Calculated properties

Within evGW0, Sr2(CN2)Cl2 (space group C2/m) is found to have a calculated Eg of 6.88 eV.
Within r2SCAN, Sr3Pt2Zn3 (space group Cmcm) is found to have a volume per atom of 24.6 Å3/atom.
Y17Bi6AlO36 (space group P1) was studied in r²SCAN with spin-orbit coupling, where its CBM spin splitting (r2SCAN) equals 22 meV, its linear-in-k spin-splitting parameter of the conduction band edge from r²SCAN equals 0.13 eV Å, its relative weight of the Rashba component in the r2SCAN conduction-band-edge spin texture equals 5 %, its fraction of the CBM spin texture along a single axis (r2SCAN) equals 71 %, its overall single-axis fraction of the CBM spin texture (r2SCAN) equals 69 % and its valley splitting energy at the top of the valence band with the r2SCAN meta-GGA equals 0.000 meV.
Within r2SCAN, Ca5ZnO6 (space group C2/m, No. 12) is found to have a mass density of 3.84 g/cm^3, an energy relative to the most stable decomposition products of 57 meV atom⁻¹ and an energy of cohesion of 5.30 eV per atom.
Within r²SCAN, against HSE06's band edges, the Mg interstitial in K2Zn2O3 (space group P2_1/c, No. 14) is found to have a donor level below the CBM of 0.52 eV and a deepest defect level measured from the nearest band edge of 0.52 eV.
Within r²SCAN+rVV10, interstitial F in MgHg3Te4 (space group P-43m) (remark: may include the filling of a band) is found to have a binding energy (BE) of one additional F atom of 2.65 eV.
Within r2SCAN, Ti3P-type Nb3Si (space group P42/n) is found to have a mass density of 7.49 g/cm^3, an energy relative to the most stable decomposition products of 11 meV atom⁻¹, an energy of cohesion of 6.47 eV per atom and a D(EF) of 0.60 per eV per atom. In experiments on it, the density is 7.53 g/cm³ (Ti3P type).
Within PBEsol, HoPtIn (space group P-62m, No. 189) is found to have a ⟨γ⟩_Wulff of 1.32 J/m², an area fraction of the dominant facet family in the Wulff shape of 47 %, a flatness of the minimum-surface-energy crystal shape of 1.107, an elongation of the equilibrium crystal habit of 1, a sphericity of the equilibrium crystal shape of 0.96 and a ΔEf (5 nm particle) of -0.810 eV per atom.
Within r2SCAN, Ta2TeS3 (space group Imm2) is found to have an E_form of -1.00 eV per atom.
Within HSE06, K3GdF6 (space group P2_1/c, No. 14) is found to have a calculated Eg of 8.35 eV.
Within r2SCAN, Ba2Au2In (space group C2/c, No. 15) is found to have a magnetization M of 0.00 Bohr magnetons per atom.
Within HSE06, orthorhombic Cu3AsS4 is found to have a calculated Eg of 0.94 eV. In the lab, Cu3AsS4 (Pmn21) shows a band gap of 1.28 eV (enargite).
Ge7WF32 (space group R3m, No. 160) was studied in HSE06, where its calculated Eg equals 1.94 eV.
Mn3CrSe6 (space group R-3, No. 148) was studied in r2SCAN, where its B0 equals 51 GPa.
Within r²SCAN+rVV10, Ba2TmCl7 (space group P2_1/c, No. 14) is found to have a B0 of 38 GPa.
Within G0W0 from r²SCAN, SrSnO2 (space group Pmmn, No. 59) is found to have a calculated Eg^QP (G₀W₀) of 2.43 eV.
Within r2SCAN, the Er3Zn7Ga4 (100) surface (space group C2/m, No. 12) is found to have a work function Φ of 3.67 eV.
Within r²SCAN+rVV10, against HSE06's band edges, a Ba atom occupying an Er lattice site in RbErZnSe3 (space group Cmcm, No. 63) (remark: 4f levels left out) is found to have a defect acceptor level above the valence band edge of 0.73 eV and a deepest defect level measured from the nearest band edge of 0.73 eV.
Within r²SCAN+rVV10, Cu2CdSiTe4 (space group Pmn2_1, No. 31) is found to have a mass density of 5.86 g/cm^3, an energy relative to the most stable decomposition products of 11 meV atom⁻¹ and an energy of cohesion of 3.26 eV per atom. In experiments on Cu2CdSiTe4 (stannite, I-42m), the density is 5.86 g/cm³ (300 K, X-ray).
Within r2SCAN, Ta4Tc (space group I4/m, No. 87) is found to have a volume per atom of 17.2 Å3/atom.
the TmAuGa2 (021) surface (space group Cmcm, No. 63) was studied in r2SCAN, where its surface formation energy equals 1.14 J/m².
the Zr6MnBi2 (11-21) surface (space group P-62m, No. 189) was studied in r2SCAN, where its surface formation energy equals 1.44 J/m².
Within r²SCAN+rVV10, Ag3BiTe4 (space group C2/m, No. 12) is found to have a mass density of 7.96 g/cm^3, an energy relative to the most stable decomposition products of 42 meV atom⁻¹, an energy of cohesion of 2.85 eV per atom and a D(EF) of 0.38 per eV per atom.
In4As3Te (space group I-42m, No. 121) was studied in r²SCAN+rVV10, where its {001} Wulff area fraction equals 0.3 %.